1. RaPo3 (space group P4/mbm), (100) surface, 8.2 Å film: DFT (r2SCAN) surface energy per unit area 0.21 J m⁻²
2. ordered ScTa₀.₅Nb₀.₅Ge, thin (001)-oriented layer, about 15 Å thick: DFT (PBEsol) work function Φ 2.73 eV
3. monoclinic Pt₃Si, Au_Si, 1 in 8: hybrid DFT (HSE06) substitution energy 3.61 eV
4. Al₃PSb₂ (space group P3m1), Si_P (site 2 of 2), 1 in 8: BEEF-vdW substitution energy 1.53 eV
5. VRu₂Zn(1 1 0) slab (space group Fm3̄m), 4.2 Å film: DFT (r2SCAN) mean nearest-neighbor separation 2.365 Å, film thickness t from the outermost nuclear positions 2.655 Å, shortest interatomic contact 2.281 Å
6. CrIr2Rh (space group I4/mmm): DFT (PBEsol) isotropic aggregate V_P 5.939 km/s, transverse sound velocity v_t of the polycrystalline aggregate 3.477 km/s, elastic Debye temperature θ_D 484.5 K
7. ordered Ta₀.₅Nb₀.₅WS₄ (space group P6̄m2), Cl_S (site 2 of 4), 1 in 24: GFN1-xTB (tight binding) mean density of states in a window of roughly ±0.4 eV centred on E_F 0.489 states/eV per atom
8. ordered InP₀.₅As₀.₂₅Sb₀.₂₅ (space group P4̄m2), As_P×, 32-atom cell, from the pure elements: mBEEF (remark: doubtful: it includes the strain energy of another functional's geometry) defect formation enthalpy ΔH_f -0.11 eV
9. NbPd (space group P4/mmm): DFT (PBEsol) mean density of states in a window of roughly ±0.2 eV centred on E_F 0.807 states/eV per atom, mean magnitude of the group velocity on the Fermi surface 5.054 10⁵ m/s
10. TiSiO4 (space group I41/a): DFT (PBEsol) (remark: doubtful: it relaxed to a cell whose proportions differ from the given one's by over 8%) atomic volume 8.8 Å³/atom
11. BaY₂S₃ (space group P3̄m1): DFT (r2SCAN) atomic volume 24.2 Å³/atom
12. Ti₄Cu₂AlPt₃ (space group Amm2): PET-OMat-S (machine-learned potential) bulk modulus K 156 GPa